Calculated properties

formula; space group; theory; remark; result
CrIrO4; Cmmm; r2SCAN+DMFT at 600 K, paramagnetic, with an assumed rate for phonons; with mostly assumed scattering; "electrical resistivity at 600 K from dynamical mean-field theory 239 uOhm cm; thermopower at 600 K from DMFT -3.4 μV K⁻¹"
Tc3Fe13; Amm2; r2SCAN+DMFT at 600 K with a fixed double counting, paramagnetic, with an assumed rate for phonons; -; "electrical resistivity at 600 K from dynamical mean-field theory 61 uOhm cm; thermopower at 600 K from DMFT 2.1 μV K⁻¹"
Mn₈Ir; I4/mmm; r2SCAN+DMFT at 600 K with a fixed double counting, paramagnetic, with an assumed rate for phonons; -; "electrical resistivity at 600 K from dynamical mean-field theory 140 uOhm cm; thermopower at 600 K from DMFT -1 μV K⁻¹"
MnPtZn2; Pmmn; r2SCAN+DMFT at 600 K with a fixed double counting, paramagnetic, with an assumed rate for phonons; -; "electrical resistivity at 600 K from dynamical mean-field theory 154 uOhm cm; DMFT thermopower in the paramagnetic state at 600 K 13 μV K⁻¹"
Mn₂Fe; I4/mmm; r2SCAN+DMFT at 600 K with a fixed double counting, paramagnetic, with an assumed rate for phonons; -; "electrical resistivity at 600 K from dynamical mean-field theory 94 uOhm cm; DMFT thermopower in the paramagnetic state at 600 K -2 μV K⁻¹"
Fe₃Ni₂; P4/mmm; r2SCAN+DMFT at 600 K with a fixed double counting, paramagnetic, with an assumed rate for phonons; -; "electrical resistivity at 600 K from dynamical mean-field theory 74 uOhm cm; DMFT thermopower in the paramagnetic state at 600 K -3 μV K⁻¹"
Fe2VSi; Fm-3m; r2SCAN+DMFT at 600 K with a fixed double counting, paramagnetic, with an assumed rate for phonons; with mostly assumed scattering; electrical resistivity at 600 K from dynamical mean-field theory 112 uOhm cm
Fe₂Ni; Cmcm; r2SCAN+DMFT at 600 K with a fixed double counting, paramagnetic, with an assumed rate for phonons; -; "electrical resistivity at 600 K from dynamical mean-field theory 81 uOhm cm; thermopower at 600 K from DMFT -0.3 μV K⁻¹"